## neutral Si atom interacting with a neutral Ir atom in vacuum, for the lowest-energy unrestricted determinant found
scalar-relativistic r2SCAN results
expectation value of S² (2 Å apart): 0.78

## an isolated pair of neutral N and I atoms, lowest electronic state found, spin-unrestricted
scalar-relativistic r2SCAN results
expectation value of S² (1.1 Å apart): 2.01
expectation value of S² (1.2 Å apart): 2.01
expectation value of S² (1.3 Å apart): 2.01
expectation value of S² (1.4 Å apart): 2.01
expectation value of S² (1.5 Å apart): 2.01
expectation value of S² (1.6 Å apart): 2.02

## neutral Na atom interacting with a neutral Rb atom in vacuum, for the lowest-energy unrestricted determinant found
scalar-relativistic r2SCAN results
expectation value of S² (1.8 Å apart): 0.00
expectation value of S² (2 Å apart): 0.00
expectation value of S² (2.2 Å apart): 0.00
expectation value of S² (2.4 Å apart): 0.00
expectation value of S² (2.6 Å apart): 0.00
expectation value of S² (2.8 Å apart): 0.00

## an isolated pair of neutral Ti and Br atoms, lowest electronic state found, spin-unrestricted
scalar-relativistic r2SCAN results
expectation value of S² (2 Å apart): 3.76
expectation value of S² (2.2 Å apart): 3.76